crystal, case, method, remark, result
(101) surface of α-cristobalite SiO₂ with a single-silanol density of 4.9 nm⁻², "etch step (*O)Si(CH3)3 + H2O(g) → *OH + Si(CH3)3(OH)(g) (H2O breaking the last Si-O back bond), periodic slab with a lateral area of 1.63 nm²", r2SCAN+rVV10, this method missed its lab check on barriers, reaction barrier measured from the adsorbed initial state 1.70 eV; relative TS energy (separated reactants = 0) 1.00 eV; transition-state energy relative to the adsorbed products 1.53 eV
otherwise H-passivated Si(001)-2×1 surface with rebonded SB steps, "reaction SiH2I2(g) → SiH2I* + I* (dissociative adsorption) at two neighbouring rebonded atoms at a step's foot (bare Si and bare Si), 4.73 nm² slab cell", HSE06-D3(BJ)//r2SCAN+rVV10, r2SCAN+rVV10 missed its lab check on barriers, activation energy with respect to the adsorbed reactant 0.06 eV; saddle-point energy relative to the separated reactants -0.85 eV; reverse activation energy 2.36 eV